formula	case	method	calculated energy gap between occupied and unoccupied states [eV]
Hf2PtS3Se3	Bi_Se defect (site 1 of 3) in a sheet, 1 out of 9	r2SCAN	0.000
pilsenite (Bi4Te3)	I_Te defect (6-fold site), 1 out of 12	LDA	0.000
stannite-type Cu2ZnGeTe4	Si_Te defect, 1 out of 16	HSE06	0.000
tetragonal scheelite BiVO4	Y_V defect, 25% Y-doped	HSE06	2.384